DFT results

[r²SCAN+rVV10] glassy germanium-silicon-selenium (33 at.% Ge, 34 at.% Si and 33 at.% Se) (remark: a learned potential made the glass): high-frequency dielectric constant ε∞ = 12.1, static permittivity εs = 15.5
[r²SCAN+rVV10] amorphous Si65Al13Y13B9 oxide (remark: a learned potential made the glass): high-frequency dielectric constant ε∞ = 2.40, static permittivity εs = 5.82
[r²SCAN+rVV10] glassy germanium-selenium-sulfur (23 at.% Ge, 53 at.% Se and 24 at.% S) (remark: a learned potential made the glass): high-frequency dielectric constant ε∞ = 5.68, static permittivity εs = 7.21
[r²SCAN+rVV10] amorphous Ga37Mg29In28Sn6 oxide (remark: a learned potential made the glass): high-frequency dielectric constant ε∞ = 3.75, static permittivity εs = 13.8
[r²SCAN+rVV10] glassy Si30.5Mg9.1O41.1N19.3 (remark: a learned potential made the glass): high-frequency dielectric constant ε∞ = 2.90, static permittivity εs = 6.91
[r²SCAN+rVV10] glassy Si-Ca-La-O (cation ratio Si:Ca:La = 61:20:19) (remark: a learned potential made the glass): high-frequency dielectric constant ε∞ = 2.80, static permittivity εs = 9.45
[r²SCAN+rVV10] glassy Sn-Al-In-O (cation ratio Sn:Al:In = 68:18:14) (remark: a learned potential made the glass): high-frequency dielectric constant ε∞ = 4.11, static permittivity εs = 14.2
[r²SCAN+rVV10] glassy Ta-Ga-Zn-O (cation ratio Ta:Ga:Zn = 52:26:22) (remark: a learned potential made the glass): high-frequency dielectric constant ε∞ = 4.05, static permittivity εs = 17.0
[r²SCAN+rVV10] amorphous Sn34Ga33In33 oxide (remark: a learned potential made the glass): high-frequency dielectric constant ε∞ = 4.16, static permittivity εs = 14.5
[r²SCAN+rVV10] glassy Hf27.2Al11.1O43.2N18.5 (remark: a learned potential made the glass): high-frequency dielectric constant ε∞ = 4.93, static permittivity εs = 20.9
[r²SCAN+rVV10] amorphous Ti69Nb19Hf12 oxide (remark: a learned potential made the glass): high-frequency dielectric constant ε∞ = 5.36, static permittivity εs = 29.0
[r²SCAN+rVV10] glassy Ge-doped In2O3 (19 cation % Ge) (remark: a learned potential made the glass): high-frequency dielectric constant ε∞ = 4.29, static permittivity εs = 16.2
[r²SCAN+rVV10] glassy Al-Hf-Sc-O (cation ratio Al:Hf:Sc = 62:24:14) (remark: a learned potential made the glass): high-frequency dielectric constant ε∞ = 3.45, static permittivity εs = 13.3
[r²SCAN+rVV10] amorphous Al56Zr26Hf18 oxynitride with 50% N (remark: a learned potential made the glass): high-frequency dielectric constant ε∞ = 4.86, static permittivity εs = 17.6
[r²SCAN+rVV10] glassy In-Zn-Zr-Hf-O (cation ratio In:Zn:Zr:Hf = 32:30:23:15) (remark: a learned potential made the glass): high-frequency dielectric constant ε∞ = 4.42, static permittivity εs = 19.1
[r²SCAN+rVV10] glassy Si28.8Y11.2O31.2N28.8 (remark: a learned potential made the glass): high-frequency dielectric constant ε∞ = 3.67, static permittivity εs = 10.7
[r²SCAN+rVV10] glassy antimony-tellurium-selenium (53 at.% Sb, 26 at.% Te and 21 at.% Se) (remark: a learned potential made the glass): high-frequency dielectric constant ε∞ = 19.2, static permittivity εs = 40.8
[r²SCAN+rVV10] glassy Si38.8B3.8O5.7N51.7 (remark: a learned potential made the glass): high-frequency dielectric constant ε∞ = 3.94, static permittivity εs = 8.14
[r²SCAN+rVV10] glassy germanium-selenium-sulfur (9 at.% Ge, 67 at.% Se and 24 at.% S) (remark: a learned potential made the glass): high-frequency dielectric constant ε∞ = 6.36, static permittivity εs = 7.52
[r²SCAN+rVV10] an amorphous solid of 25.7% As, 4.3% Ge, 11.4% Pb, 58.6% Se by atoms (remark: a learned potential made the glass): high-frequency dielectric constant ε∞ = 9.71, static permittivity εs = 21.6
[r²SCAN+rVV10] glassy Hf-La-Al-Y-O (cation ratio Hf:La:Al:Y = 33:26:24:17) (remark: a learned potential made the glass): high-frequency dielectric constant ε∞ = 3.90, static permittivity εs = 18.8
[r²SCAN+rVV10] glassy Zr-Si-Al-O (cation ratio Zr:Si:Al = 72:21:7) (remark: a learned potential made the glass): high-frequency dielectric constant ε∞ = 4.09, static permittivity εs = 17.8
[r²SCAN+rVV10] glassy Si25.6Mg11.7B6.1O26.1N30.6 (remark: a learned potential made the glass): high-frequency dielectric constant ε∞ = 3.22, static permittivity εs = 7.77
[r²SCAN+rVV10] glassy Sn-Zn-Si-O (cation ratio Sn:Zn:Si = 66:29:5) (remark: a learned potential made the glass): high-frequency dielectric constant ε∞ = 4.16, static permittivity εs = 13.8
[r²SCAN+rVV10] glassy Al37.6Si6.6O27.9N27.9 (remark: a learned potential made the glass): high-frequency dielectric constant ε∞ = 3.54, static permittivity εs = 9.52
[r²SCAN+rVV10] glassy Ta/Ti-doped Nb2O5 (15 cation % Ta and 7 cation % Ti) (remark: a learned potential made the glass): high-frequency dielectric constant ε∞ = 4.55, static permittivity εs = 26.0
[r²SCAN+rVV10] glassy Sn-Ga-Mg-O (cation ratio Sn:Ga:Mg = 52:29:19) (remark: a learned potential made the glass): high-frequency dielectric constant ε∞ = 3.89, static permittivity εs = 13.3
[r²SCAN+rVV10] glassy germanium-tellurium-sulfur (29 at.% Ge, 7 at.% Te and 64 at.% S) (remark: a learned potential made the glass): high-frequency dielectric constant ε∞ = 4.69, static permittivity εs = 6.71
[r²SCAN+rVV10] glassy Hf-Ta-O (cation ratio Hf:Ta = 54:46) (remark: a learned potential made the glass): high-frequency dielectric constant ε∞ = 4.48, static permittivity εs = 19.9
[r²SCAN+rVV10] glassy Al-Sr-Ti-O (cation ratio Al:Sr:Ti = 50:32:18) (remark: a learned potential made the glass): high-frequency dielectric constant ε∞ = 3.08, static permittivity εs = 11.8
[r²SCAN+rVV10] glassy Zr-doped Al2O3 (23 cation % Zr) (remark: a learned potential made the glass): high-frequency dielectric constant ε∞ = 3.32, static permittivity εs = 12.0
[r²SCAN+rVV10] glassy germanium-arsenic-tellurium-selenium (20 at.% Ge, 20 at.% As, 27 at.% Te and 33 at.% Se) (remark: a learned potential made the glass): high-frequency dielectric constant ε∞ = 10.0, static permittivity εs = 15.2